First-principles data

Crystal	Space group	Case	Theory	Remark	Result	expt.
CdSe	R3m	-	DD-RSH-CAM	-	calculated band gap 1.90 eV	CdSe (α, P63mc): band gap = 1.74 eV (298 K)
In2GaTe3	P-3m1	+1% biaxial strain in the (0001) plane	r²SCAN	doubtful	Drude plasma energy (along c) 4.991 eV; energy relative to the unstrained cell 1.222 meV/atom	-